Computed values

Ba4Zr3TiO12 [I4mm, no. 107] / r²SCAN / magnetic moment 0.00 μB per atom
CuMg(SO4)F [P-1, no. 2] / derived from HSE06, and from the study of self-trapping (r2SCAN, with the carrier's self-interaction removed), with any spin-orbit correction / calculated band gap, with any spin-orbit shift, less the depth of the self-trapped hole's level 1.44 eV
PrCoB4 [I4/mmm, no. 139] / r²SCAN / shear modulus 159 GPa / Young's modulus 373 GPa
Zn2TeO5 [Cmcm, no. 63], (110) surface / r²SCAN / surface energy 0.84 J/m²
RbRh8Al6Te2 [P4/mmm, no. 123] / r²SCAN / magnetic moment 0.00 μB per atom
CsC2As [Cmcm] / r²SCAN / formation energy -0.27 eV per atom
MgBePtO4 [Pnma], (101) surface / r²SCAN / surface energy 1.45 J/m²
Na3Y4AgSe4S4 [Cm, no. 8] / HSE / calculated band gap 2.60 eV